DFT results

| compound | symmetry | method | result |
|---|---|---|---|
| tetragonal NbV₂Ga | P4/mmm, #123 | DFT (r2SCAN) | unscreened plasma energy of free electrons 2.98 eV; least unscreened plasma energy over polarisations 1.97 eV; lowest plasmon 19.24 eV; sunlight absorbed by an opaque piece 43 %; daylight through a 10 nm film 16 %; width of hyperbolic range 0.00 eV |
| orthorhombic Co₂Al | Cmcm, #63 | DFT (r2SCAN) | unscreened plasma energy of free electrons 5.52 eV; least unscreened plasma energy over polarisations 4.82 eV; lowest plasmon 18.10 eV; plasmonic quality −ε1/ε2 at 633 nm 0.23; sunlight absorbed by an opaque piece 39 %; daylight through a 10 nm film 31 % |
| orthorhombic SrAg | Pnma, #62 | DFT (r2SCAN) | unscreened plasma energy of free electrons 3.47 eV; least unscreened plasma energy over polarisations 2.88 eV; lowest plasmon 4.30 eV; width of clear window above plasmon 0.00 eV; plasmonic quality −ε1/ε2 at 633 nm 0.95; sunlight absorbed by an opaque piece 33 % |
| o-MAX ScMo₂AlC₂ | - | DFT (r2SCAN) | unscreened plasma energy of free electrons 2.83 eV; least unscreened plasma energy over polarisations 2.44 eV; lowest plasmon 21.46 eV; sunlight absorbed by an opaque piece 49 %; daylight through a 10 nm film 33 %; width of hyperbolic range 0.00 eV |
| AuSn2Sb | R3m | r2SCAN+rVV10 | unscreened plasma energy of free electrons 7.16 eV; least unscreened plasma energy over polarisations 6.09 eV; lowest plasmon 12.80 eV; plasmonic quality −ε1/ε2 at 633 nm 0.95; sunlight absorbed by an opaque piece 24 %; daylight through a 10 nm film 17 % |
| orthorhombic VWB₂ | Amm2, #38 | DFT (r2SCAN) | unscreened plasma energy of free electrons 5.75 eV; least unscreened plasma energy over polarisations 4.99 eV; plasmonic quality −ε1/ε2 at 633 nm 0.03; sunlight absorbed by an opaque piece 40 %; daylight through a 10 nm film 23 %; width of hyperbolic range 0.00 eV |
| tetragonal MgV₂Ru₃ | P4/mmm, #123 | DFT (r2SCAN) | unscreened plasma energy of free electrons 3.11 eV; least unscreened plasma energy over polarisations 1.70 eV; lowest plasmon 11.69 eV; sunlight absorbed by an opaque piece 37 %; daylight through a 10 nm film 8 %; width of hyperbolic range 0.00 eV |
| tetragonal Ni₄InSn₆ | I4̄2m, #121 | DFT (r2SCAN) | unscreened plasma energy of free electrons 4.47 eV; least unscreened plasma energy over polarisations 4.40 eV; lowest plasmon 13.83 eV; plasmonic quality −ε1/ε2 at 633 nm 0.17; sunlight absorbed by an opaque piece 34 %; daylight through a 10 nm film 23 % |
| tetragonal La₇SiBi₂N₂ | I4/mmm, #139 | r2SCAN+rVV10 | unscreened plasma energy of free electrons 3.18 eV; least unscreened plasma energy over polarisations 1.53 eV; lowest plasmon 11.35 eV; sunlight absorbed by an opaque piece 55 %; daylight through a 10 nm film 38 %; width of hyperbolic range 0.00 eV |
| MgSc2Zr3N6 | C2/m | DFT (r2SCAN) | unscreened plasma energy of free electrons 5.18 eV; least unscreened plasma energy over polarisations 4.99 eV; lowest plasmon 1.99 eV; width of clear window above plasmon 0.82 eV; plasmonic quality −ε1/ε2 at 633 nm 0.35; sunlight absorbed by an opaque piece 45 % |
| tetragonal La₂Cu₃ZnGe₄ | P4̄m2, #115 | DFT (r2SCAN) | unscreened plasma energy of free electrons 4.03 eV; least unscreened plasma energy over polarisations 3.26 eV; lowest plasmon 14.41 eV; sunlight absorbed by an opaque piece 43 %; daylight through a 10 nm film 22 %; width of hyperbolic range 0.00 eV |
| monoclinic La₃Ag₄Sn₂ | C2/m, #12 | DFT (r2SCAN) | unscreened plasma energy of free electrons 2.28 eV; least unscreened plasma energy over polarisations 1.42 eV; lowest plasmon 11.60 eV; plasmonic quality −ε1/ε2 at 633 nm 0.06; sunlight absorbed by an opaque piece 47 %; daylight through a 10 nm film 30 % |